Computed values

Crystal & Case & Method & Remark & Result \\
\hline
symmetric Σ9(221) grain boundary with tilt axis [1$\bar{1}$0] in FCC Au & - & r²SCAN + Landauer transport & this method missed its lab check & specific resistance 0.343 fΩ m²; mean electron reflection probability 23.1 %; Landauer conductance per unit cross-sectional area 0.6718 ×10¹⁵ S/m² \\
Al$_{2}$O$_{3}$/Al$_{0.25}$Ga$_{0.75}$N(0001) interface with a nearby oxygen vacancy & 1.7 Å into the amorphous Al2O3 from interface 2, the N face, (000-1), of Al0.25Ga0.75N against Al2O3, at a site bonded to 3 Al & r²SCAN & one site in one model; the defect moves or rebonds away from this site; a lower structure may be missing; the same calculation in HSE06 missed its lab check & effective correlation energy U for defect charge q = +1 -0.83 eV \\
the reaction Al(N(CH3)2)2* → Al(N(CH3)2)* + N(CH3)2* on Al-terminated Al3Ti(110) & - & harmonic transition-state theory on r²SCAN+rVV10//rev-vdW-DF2 & the same calculation in rev-vdW-DF2 missed its lab check on barriers & log10 k$_{f}$(200 °C) in s⁻¹ 0.4; log10 k$_{f}$(300 °C) in s⁻¹ 2.8; log10 k$_{f}$(400 °C) in s⁻¹ 4.4; log10 of the reverse reaction rate per site in s⁻¹ at unit coverages and 300 °C 8.3 \\
amorphous indium-zinc oxide (1:3 In:Zn) & In atom (bonded to 6 O; to 5 O without the defect; 3.90 Å from the defect) at an O vacancy (charge 0; the missing O was bonded to 1 In and 3 Zn; nearest metals Zn at 1.8 Å, Zn at 1.8 Å, Zn at 1.8 Å, In at 2.2 Å and Zn at 3.1 Å) & r²SCAN & such values missed their lab check, which had only other elements; a learned potential made the glass; includes a lasting rearrangement of the glass & quadrupole coupling constant C_Q of ¹¹⁵In -226 MHz; electric field gradient asymmetry parameter 0.79 \\
V_O at the 180° domain wall parallel to (010) in the polar orthorhombic Pca2₁ phase of Hf$_{0.5}$Zr$_{0.5}$O$_{2}$ & with the tetragonal pattern kept and the polar layers in register, cations ordered in planes that alternate along c, charge +1, defect at (0.25, 0.75, 0.25) of the non-polar parent's cell, 3-fold O site, one defect per 53 Å² of wall & PBEsol on r²SCAN+rVV10 geometries & not checked against measurements; the wall slides freely from some places; the wall is held partway through a step, so it depends on the defects' spacing; uncorrected for its images' field, which can attract the wall & defect binding energy at the domain wall, where positive values favour binding 0.125 eV \\
bare C54-TiSi2(001) versus amorphous HfO2 with 6.7 OH per nm² & initial uptake of MoO2Cl2 after the inhibitor pyridine (100 Pa; a layer with a one-molecule gap in each cell wherever it stays), precursor at 10 Pa & transition-state theory on rev-vdW-DF2//r²SCAN+rVV10 (no better than guessing on published processes) & this method missed its lab check on sticking probabilities; first steps on ideal surfaces, not a film's selectivity; one patch of a glass that a learned potential made; the slab has a lower form; this approach missed its lab check on selectivity; uptake on TiSi2(001) is rough & decades of uptake selectivity, TiSi$_{2}$(001) over HfO$_{2}$, at 250 °C 0.0; decades of uptake selectivity, TiSi$_{2}$(001) over HfO$_{2}$, at 400 °C 0.1; decades of uptake selectivity, TiSi$_{2}$(001) over HfO$_{2}$, at 550 °C 0.4 \\
amorphous HfO$_{2}$ with 6.7 OH per 100 Å² of surface & benzoic acid adsorbed, 1.19 nm² cell & r²SCAN+rVV10 & one patch of a glass that a learned potential made & adsorption-induced change in cell dipole moment, positive with the positive end outward 0.17 e Å; ΔE$_{ZPE}$ of adsorption 0.02 eV; harmonic ΔS of adsorption at 250 °C and 1 bar -201 J/(mol K) \\
amorphous indium-gallium oxide (3:1 In:Ga) & In atom (bonded to 5 O; 2.63 Å from the defect) at an O vacancy holding one H (charge -1; as H on metal; the missing O was bonded to 3 In and 1 Ga; nearest metals Ga at 1.3 Å, In at 1.7 Å, In at 2.6 Å, In at 2.6 Å and In at 3.7 Å) & r²SCAN & such values missed their lab check, which had only other elements; a learned potential made the glass; metals trap two of the electrons, and in HSE06 such forms are almost never as stable as charge +1 & quadrupole coupling constant C_Q of ¹¹⁵In -193 MHz; electric field gradient asymmetry parameter 0.69 \\
an adatom of F on free-standing monolayer 1T-HfS2 & - & r²SCAN+rVV10+SOC & a shallow level, mostly set by the cell's size; depends on the cell's size; one charge is never the lowest in HSE06 (negative U); such values missed their lab check & E(−1/0) - E$_{VBM}$ 0.22 eV; E$_{CBM}$ - E(−1/0) 1.34 eV; absolute (0/-1) transition level (vacuum level = 0) -6.42 eV \\
tetragonal (P42/nmc) phase of Hf$_{0.5}$Zr$_{0.5}$O$_{2}$ doped with Al on 12.5% of cation sites, with 3.12% of the O sites vacant for charge compensation & stress-free, one quasi-random Hf14Zr14Al4O62 cell & HSE06 on r²SCAN+rVV10 geometries & the same calculation in r2SCAN+rVV10 missed its lab check; the polar phase is strongly distorted; a more distorted form of the stress-free polar phase is lower; the tetragonal cell is distorted, and is tetragonal only on average & ΔE vs. Pca2_1 -57.8 meV per formula unit \\
the gas-phase dissociative electron attachment e⁻ + TiH2F → TiHF⁻ + H & - & PBE0-D3(BJ)//ωB97X-D3(BJ) & not checked against measurements; a ground state's spin is unsure & thermodynamic threshold (T = 0 K) 1.89 eV \\
amorphous Si$_{3}$N$_{4}$ surface with 4.3 NH$_{2}$ nm⁻² and 4.3 NH nm⁻² & reaction Mo(CO)6 → Mo(CO)5* + CO at a full inhibitor layer of acetylacetone (enol) (bound by Hacac + NH2* → C5H7O2* + NH3; 3.4 per nm²), 1.16 nm² cell & ωB97M-V//r²SCAN+rVV10 & not checked against measurements; from a constrained structure, not a true saddle; its edge-sharing tetrahedra may be unusually reactive; one patch of a glass that a learned potential made; the slab has a lower form & transition-state energy referenced to the reactants at infinite separation 5.49 eV; barrier height measured from the adsorbed state 6.03 eV; increase in TS energy caused by the inhibitor, relative to the uninhibited surface, each at its best site 4.92 eV \\